First-principles data

* hexagonal La2O3 (P-3m1), Zr on La's site next to a vacancy of O, charge +3, on the O site with 4 La at 2.37 to 2.45 Å, atom: Zr with 6 O at 2.14 to 2.18 Å, part of the defect: PBEsol ΔSCF on r2SCAN geometries (remark: such values missed their lab check, which had only other elements) ΔEB(Zr 3d) relative to Zr_La (q = +1) 0.03 eV
* aluminum nitride (AlN), Ga-for-Al substitution paired with a Zr-for-Al substitution, charge +1, atom: Zr with 5 N at 2.04 to 2.90 Å, part of the defect: PBEsol ΔSCF on r2SCAN geometries (remark: such values missed their lab check, which had only other elements) ΔEB(Zr 3d) relative to Zr_Al (q = +1) -0.05 eV
* orthorhombic Hf0.5Zr0.5O2(100) film on an amorphous SiO2 substrate, Zr atom (bonded to 7 O at 2.10 to 2.27 Å; 2.8 Å from the defect's centre; 4.1 Å into the orthorhombic Hf0.5Zr0.5O2 from the interface) at interstitial H (charge +1; 3.9 Å into the orthorhombic Hf0.5Zr0.5O2 from the interface) in a stack: PBEsol ΔSCF on HSE06 geometries (remark: atoms' shifts narrowly missed their lab check; one small model of the interface; the alloy is an ordered stand-in) EB(Zr 3d, with defect) − EB(Zr 3d, same atom without defect) 0.16 eV, initial-state term of ΔEB(Zr 3d) relative to the same atom in the defect-free model 0.19 eV, core-hole screening contribution to the Zr 3d shift with respect to the same atom in the absence of the defect -0.03 eV
* monoclinic ZrO2, La-for-Zr substitution paired with a F interstitial defect, charge -2, atom: Zr with 7 O at 2.01 to 2.32 Å and 1 F at 2.25 Å, 2.3 Å from the defect: r2SCAN ΔSCF (remark: such values missed their lab check, which had only other elements) EB(Zr 3d) − EB(Zr 3d, perfect crystal) -0.35 eV, initial-state Zr 3d binding-energy shift with respect to the pristine crystal -0.32 eV, final-state term of the Zr 3d CLS (referenced to the defect-free bulk) -0.03 eV
* amorphous Al2O3 capped with amorphous ZrO2, Zr atom (bonded to 5 O at 2.05 to 2.14 Å; 2.5 Å from the defect's centre; 0.9 Å into the amorphous ZrO2 from the interface) at an O vacancy (charge -1; spin moment 1 μB; 1.9 Å into the amorphous ZrO2 from the interface) in a stack: r2SCAN ΔSCF on HSE06 geometries (remark: atoms' shifts narrowly missed their lab check; one small model of the interface; the mean of any spin-split line; includes a move of the unpaired electrons, which photoemission may not show) Zr 3d BE shift (reference: mean peak position inside the amorphous ZrO2, defect absent) -1.91 eV